The reaction Mo(CO)6 → Mo(CO)5* + CO (neutral ligand's displacement) on hydroxylated α-cristobalite SiO$_2$(101) with 4.9 single silanols per nm² (1.63 nm² simulation cell) was studied in RPBE//r2SCAN+rVV10 (remark: not checked against measurements), where its activation barrier (from the adsorbed state) equals 1.49 eV, its transition-state energy (relative to the separated reactants) equals 1.80 eV, its reverse barrier (from the adsorbed products) equals 0.50 eV and its overall barrier (largest rise from any state to a later one, desorption included) equals 1.80 eV. The reaction SiH3CH3(g) → SiH3* + CH3* (dissociative adsorption) at two bonded surface atoms (bare Si and bare Si) on otherwise H-terminated Si(110) (1.25 nm² simulation cell) was studied in rev-vdW-DF2//r2SCAN+rVV10 (remark: r2SCAN+rVV10 missed its lab check on barriers), where its activation barrier (from the adsorbed state) equals 1.32 eV, its transition-state energy (relative to the separated reactants) equals 0.84 eV, its reverse barrier equals 2.97 eV and its overall barrier (largest rise from any state to a later one) equals 1.32 eV.